* In4 La1 Mg1 O8 in R3m, #160: r2SCAN heat of formation -2.20 eV per atom
* Ge2 Os1 Sc1 in Pbam, #55: r2SCAN heat of formation -0.56 eV per atom
* Cd1 Cl1 Sb1 Se2 in C2/m, #12: r2SCAN+rVV10 heat of formation -0.71 eV per atom
* Au3 In1 Sc2 in P-3m1, #164: r2SCAN heat of formation -0.76 eV per atom
* Cl4 F2 Ir1 K2 in C2/m, #12: r2SCAN heat of formation -1.75 eV per atom
* KP2Po in P21/m: r2SCAN+rVV10 heat of formation -0.47 eV per atom
* Ni1 P2 Si3 in P1, #1: r2SCAN heat of formation -0.24 eV per atom
* KCdAcCl6 in P-31c: r2SCAN+rVV10 heat of formation -2.22 eV per atom
* Ga12 La2 Ru1 in P4/nbm, #125: r2SCAN heat of formation -0.45 eV per atom
* Mn1 Ni6 Zn1 in P-6m2, #187: r2SCAN heat of formation -0.12 eV per atom
* Cu8 La1 Ni4 in I4/mmm, #139: r2SCAN heat of formation -0.07 eV per atom
* Hf3 N8 Ta1 Y3 in R-3m, #166: r2SCAN heat of formation -1.83 eV per atom
* In4 Mn1 Pt15 in P4/mmm, #123: r2SCAN heat of formation -0.45 eV per atom
* Ba2 Cu1 F14 Mg1 Ni2 in P-1, #2: r2SCAN+U heat of formation -2.90 eV per atom
* Ir1 K2 S2 in Immm, #71: r2SCAN heat of formation -0.91 eV per atom
* Sb1 Ta5 in Cmmm, #65: r2SCAN heat of formation -0.07 eV per atom
* O6 Pd3 Y1 in Cmmm, #65: r2SCAN heat of formation -1.38 eV per atom
* Ce2 N2 Np1 Se2 in C2/m, #12: r2SCAN heat of formation -1.99 eV per atom
* C2H2F3KO4S in P21/c: r2SCAN+rVV10 heat of formation -1.45 eV per atom
* Cu6 Ge1 Zn8 in R-3, #148: r2SCAN heat of formation -0.03 eV per atom
* Co6 La12 Si1 in Im-3, #204: r2SCAN heat of formation -0.05 eV per atom
* Cu3 Ga7 Se12 in Cm, #8: r2SCAN heat of formation -0.60 eV per atom
* Ca1 La2 Zn6 in P6/mmm, #191: r2SCAN heat of formation -0.35 eV per atom
* Ba8 Sb1 Sn2 in C2/m, #12: r2SCAN heat of formation -0.66 eV per atom
* Ba2 Pd4 Sn3 Zn1 in P-4m2, #115: r2SCAN heat of formation -0.70 eV per atom
* ErMo2SbO9 in C2/c: r2SCAN heat of formation -2.40 eV per atom
* F4 Li1 Pu1 in I4₁/a, #88: r2SCAN+U heat of formation -3.83 eV per atom
* Si2 Y1 Zn2 in I4/mmm, #139: r2SCAN heat of formation -0.36 eV per atom
* Cl1 F6 Hg1 P1 in C2, #5: r2SCAN+rVV10 heat of formation -2.31 eV per atom
* CoGaAsO in P4/nmm: r2SCAN heat of formation -0.58 eV per atom
* Hf2Au2Zn15 in R-3m: r2SCAN heat of formation -0.17 eV per atom
* Ca5 Mg3 in P4/mmm, #123: r2SCAN heat of formation -0.06 eV per atom